Al$_3$ZnSiN$_5$ [Cm] by r²SCAN => magnetization M 0.00 μ_B/atom
ordered Mg$_{0.5}$Cd$_{0.5}$Ag$_3$ [Fm$\bar{3}$m] by r²SCAN => magnetization M 0.00 μ_B/atom